Pd7Au3Zn2 [Fmmm] by r2SCAN → mean Bader basin volume (Pd) 15.5 Å³, mean Bader basin volume (Au) 17.6 Å³, mean Bader basin volume (Zn) 11.3 Å³
La2Cu6P5 [I4/mmm] by r2SCAN → mean Bader basin volume (La) 21.0 Å³, mean Bader basin volume (Cu) 12.1 Å³, mean Bader basin volume (P) 19.4 Å³
Ag3Al4 [R-3m] by r2SCAN → mean Bader basin volume (Ag) 19.3 Å³, mean Bader basin volume (Al) 14.3 Å³
Sr2AlGe3 [Fmmm] by r2SCAN → mean Bader basin volume (Sr) 20.4 Å³, mean Bader basin volume (Al) 16.1 Å³, mean Bader basin volume (Ge) 32.1 Å³